Calculated properties

[HSE06//r2SCAN+rVV10] Cl adsorbed on clean Si(100)-p(2×2) with tilted dimers, 5.1 atoms/nm², removal of one surface atom as SiCl2(g), 1.18 nm² surface cell (remark: not checked against measurements; an upper bound): removal energy (at the easiest site found, with any ligands taken from the surface) = 5.10 eV
[RPBE//r2SCAN+rVV10] α-cristobalite SiO2(101) with 4.9 F per nm², after replacing 2.5 O per nm² by 2 F each, removal of one surface atom as SiF4(g), 1.63 nm² cell (remark: not checked against measurements; an upper bound): removal energy (at the easiest site found, with any ligands taken from the surface) = 5.10 eV